| formula | symmetry | theory | result |
|---|---|---|---|
| Sc4Hf3TiN8 | R-3m, no. 166 | r2SCAN | mean Bader basin volume (Sc) 8.8 Å³; mean Bader basin volume (Hf) 10.6 Å³; mean Bader basin volume (Ti) 8.5 Å³; mean Bader basin volume (N) 13.0 Å³ |
| HoCo4B4 | P42/nmc | r2SCAN | mean Bader basin volume (Ho) 12.9 Å³; mean Bader basin volume (Co) 10.1 Å³; mean Bader basin volume (B) 8.1 Å³ |
| LaPd2InGa2 | P-3m1 | r2SCAN | mean Bader basin volume (La) 23.6 Å³; mean Bader basin volume (Pd) 21.4 Å³; mean Bader basin volume (In) 17.3 Å³; mean Bader basin volume (Ga) 18.9 Å³ |
| Tl2Gd3Cu5S8 | Cm | r2SCAN | mean Bader basin volume (Tl) 28.2 Å³; mean Bader basin volume (Gd) 16.1 Å³; mean Bader basin volume (Cu) 13.9 Å³; mean Bader basin volume (S) 24.9 Å³ |
| Sr2PdPt4Sb3 | P-4m2, no. 115 | r2SCAN | mean Bader basin volume (Sr) 18.7 Å³; mean Bader basin volume (Pd) 19.8 Å³; mean Bader basin volume (Pt) 25.0 Å³; mean Bader basin volume (Sb) 22.2 Å³ |
| RbMg4BiSb2 | P4/mmm, no. 123 | r2SCAN+rVV10 | mean Bader basin volume (Rb) 32.3 Å³; mean Bader basin volume (Mg) 8.1 Å³; mean Bader basin volume (Bi) 59.4 Å³; mean Bader basin volume (Sb) 63.6 Å³ |
| KNa2TlI4 | P2/m | r2SCAN+rVV10 | mean Bader basin volume (K) 22.4 Å³; mean Bader basin volume (Na) 10.5 Å³; mean Bader basin volume (Tl) 33.5 Å³; mean Bader basin volume (I) 55.8 Å³ |
| Na5TlSe4 | P2_1/m, no. 11 | r2SCAN+rVV10 | mean Bader basin volume (Na) 10.2 Å³; mean Bader basin volume (Tl) 26.5 Å³; mean Bader basin volume (Se) 45.4 Å³ |
| Na6P4O10·4H2O | P-1 | r2SCAN | mean Bader basin volume (Na) 8.9 Å³; mean Bader basin volume (H) 1.9 Å³; mean Bader basin volume (P) 7.1 Å³; mean Bader basin volume (O) 18.6 Å³ |
| Pd2CuAl | P4/mmm, no. 123 | r2SCAN | mean Bader basin volume (Pd) 18.1 Å³; mean Bader basin volume (Cu) 11.5 Å³; mean Bader basin volume (Al) 6.6 Å³ |
| SrAu2Al2 | I4/mmm, no. 139 | r2SCAN | mean Bader basin volume (Sr) 19.1 Å³; mean Bader basin volume (Au) 31.0 Å³; mean Bader basin volume (Al) 13.9 Å³ |
| MgRh4Se8 | F-43m, no. 216 | r2SCAN | mean Bader basin volume (Mg) 7.0 Å³; mean Bader basin volume (Rh) 15.6 Å³; mean Bader basin volume (Se) 27.4 Å³ |